| formula | space group | functional | remark | result |
|---|---|---|---|---|
| Ni3Ge | P63/mmc, #194 | HSE06 | - | calculated band gap 0.00 eV |
| Sr2Li2PAs | P-6m2, #187 | LDA | without LO-TO splitting | maximum zone-center phonon frequency (no LO-TO splitting) 421 cm-1 |
| BiY2SbSe6 | Pm, #6 | r2SCAN | without LO-TO splitting | maximum zone-center phonon frequency (no LO-TO splitting) 208 cm-1 |
| HfNiP | P63/mmc | SCAN | - | N(E) within ~0.2 eV of E_F 0.458 states/eV per atom |